formula; symmetry; case; method; remark; result
zinc blende BN; -; H–H complex (H_i–H_i), charge +1, spin 1/2, about C3v symmetry, nucleus: N with 1 H at 0.98 Å and 3 B at 1.54 Å, 3.71 Å from the atom with the most spin; DD-PBE0 on HSE06 geometries; this charge is never the stable one; "a_iso(¹⁴N) 5.70 MHz; ¹⁴N anisotropic hyperfine constant b (A∥ = a + 2b) 1.37 MHz; ¹⁴N nuclear quadrupole coupling constant 1.52 MHz; site spin magnetisation (Voronoi-cell integration) 0.018 electrons"
AlN; -; Ga–Zr complex (Ga_Al–Zr_Al), charge 0, spin 1/2, about Cs symmetry, nucleus: N with 2 Al at 1.86 Å, 1 Ga at 1.92 Å and 1 Zr at 2.20 Å, 2.2 Å from the atom with the most spin; HSE06; -; "a_iso(¹⁴N) -2.92 MHz; ¹⁴N anisotropic hyperfine constant b (A∥ = a + 2b) 1.16 MHz; ¹⁴N nuclear quadrupole coupling constant 0.98 MHz; quadrupolar asymmetry parameter η_Q 0.82; site spin magnetisation (Voronoi-cell integration) 0.047 electrons; integrated s spin density inside the atomic PAW sphere -0.001 electrons"
GaN; -; Sc–N complex (Sc_Ga–N_i), charge +2, spin 1/2, about Cs symmetry, nucleus: N with 3 Ga at 1.92 to 1.96 Å and 1 Sc at 2.03 Å, 2.8 Å from the atom with the most spin, mean of 2 alike; PBEsol on HSE06 geometries; -; "a_iso(¹⁴N) 2.42 MHz; ¹⁴N anisotropic hyperfine constant b (A∥ = a + 2b) 1.15 MHz; ¹⁴N nuclear quadrupole coupling constant -2.03 MHz; site spin magnetisation (Voronoi-cell integration) 0.020 electrons"
monoclinic Ga2O3; -; N–Zn complex (N_O–Zn_Ga), charge +3, spin 1/2, on the Ga site with 4 O at a mean 1.84 Å and the O site with 3 Ga at a mean 1.91 Å, about Cs symmetry, nucleus: N with 2 O at 1.36 Å, part of the defect and with the most spin; r2SCAN on HSE06 geometries; in a test radical the isotropic part was over 25% off the all-electron value; "a_iso(¹⁴N) 56.7 MHz; ¹⁴N anisotropic hyperfine constant b (A∥ = a + 2b) 40.4 MHz"
beta-Si3N4; -; Ag incorporated on the Si sublattice (Ag_Si), charge -1, spin 1, about Cs symmetry, nucleus: N with 2 Si at 1.69 Å and 1 Ag at 2.03 Å, 2.03 Å from the atom with the most spin; HSE06; -; "a_iso(¹⁴N) 24.1 MHz; ¹⁴N anisotropic hyperfine constant b (A∥ = a + 2b) 7.32 MHz; ¹⁴N nuclear quadrupole coupling constant -2.60 MHz; quadrupolar asymmetry parameter η_Q 0.88; site spin magnetisation (Voronoi-cell integration) 0.359 electrons; integrated s spin density inside the atomic PAW sphere 0.021 electrons"
monoclinic ZrO2; P21/c; La on Zr's site next to N on O's site, charge -1, spin 1/2, on the O site with 4 Zr at a mean 2.21 Å, about C1 symmetry, nucleus: N with 3 Zr at 2.19 to 2.28 Å and 1 La at 2.44 Å, part of the defect and with the most spin; PBEsol on HSE06 geometries; this charge is never the stable one; "a_iso(¹⁴N) 14.8 MHz; ¹⁴N anisotropic hyperfine constant b (A∥ = a + 2b) 31.6 MHz; ¹⁴N nuclear quadrupole coupling constant 4.97 MHz; site spin magnetisation (Voronoi-cell integration) 0.710 electrons"
Si2N2O; Cmc2_1, orthorhombic; Sc incorporated on the Si sublattice (Sc_Si), charge +1, spin 1, about C1 symmetry, nucleus: N with 2 Si at 1.73 Å and 1 Sc at 2.08 Å, 3.0 Å from the atom with the most spin; PBEsol on HSE06 geometries; -; "a_iso(¹⁴N) 4.68 MHz; ¹⁴N anisotropic hyperfine constant b (A∥ = a + 2b) 10.2 MHz; ¹⁴N nuclear quadrupole coupling constant 2.85 MHz; site spin magnetisation (Voronoi-cell integration) 0.450 electrons"